DFT results

Formula, Symmetry, Case, Theory, Remark, Result
Sr3Ti2ZrO9, No. 164, "(0001) biaxial strain, ε = +1.2%", r2SCAN, -, minimum optical phonon frequency ω_min at the Γ point (imaginary modes negative) -57.13 1/cm; ⟨ε∞⟩ 5.079; orientationally averaged refractive index in the long-wavelength limit 2.254; double refraction (ne − no) -0.020
Hf4RhIn, No. 123, "(001) biaxial strain, ε = -2.4%", PET-OMAD-S (machine-learned potential), -, minimum optical phonon frequency ω_min at the Γ point (imaginary modes negative) 53.22 1/cm
lithium aluminum disulfide, No. 122, -, LDA, -, minimum optical phonon frequency ω_min at the Γ point (imaginary modes negative) 124.7 1/cm
NaHfS2, No. 166, -, PET-MAD-S 1.6 (machine-learned potential), -, minimum optical phonon frequency ω_min at the Γ point (imaginary modes negative) 138.4 1/cm
Ti2SSeTe2, No. 156, -, rVV10, -, minimum optical phonon frequency ω_min at the Γ point (imaginary modes negative) 22.30 1/cm
W3MoS5Se3, P3m1, -, GFN1-xTB (tight binding), doubtful: it relaxed to a cell whose proportions differ from the given one's by over 8%, minimum optical phonon frequency ω_min at the Γ point (imaginary modes negative) 14.95 1/cm
AuPdSb, P213, -, r2SCAN, -, minimum optical phonon frequency ω_min at the Γ point (imaginary modes negative) 18.02 1/cm
Cr3VCN, No. 44, -, r2SCAN, -, minimum optical phonon frequency ω_min at the Γ point (imaginary modes negative) 101.2 1/cm
SrSiO3, P212121, -, SevenNet-0+D3(BJ) (machine-learned potential), -, minimum optical phonon frequency ω_min at the Γ point (imaginary modes negative) 48.08 1/cm
Ge5C3, No. 8, "(001) biaxial strain, ε = +2%", r2SCAN, -, minimum optical phonon frequency ω_min at the Γ point (imaginary modes negative) 81.67 1/cm
NaLiBe2Sb2, P-3m1, -, PET-OMAD-S (machine-learned potential), -, minimum optical phonon frequency ω_min at the Γ point (imaginary modes negative) 48.55 1/cm
RuCuAl6, Fm-3m, -, LDA, -, minimum optical phonon frequency ω_min at the Γ point (imaginary modes negative) 102.3 1/cm
NaCl-type scandium monosulfide, -, uniaxial strain ∥ [001]: -0.75%, HSE06, -, minimum optical phonon frequency ω_min at the Γ point (imaginary modes negative) 325.6 1/cm
ordered InP0.875As0.125, No. 216, -, PBEsol, -, minimum optical phonon frequency ω_min at the Γ point (imaginary modes negative) 47.78 1/cm
Li2TlPO4, No. 121, -, HSE06, -, minimum optical phonon frequency ω_min at the Γ point (imaginary modes negative) 45.81 1/cm
LaInAl, No. 194, -, HSE06, doubtful: it relaxed to a cell whose proportions differ from the given one's by over 8%, minimum optical phonon frequency ω_min at the Γ point (imaginary modes negative) 54.33 1/cm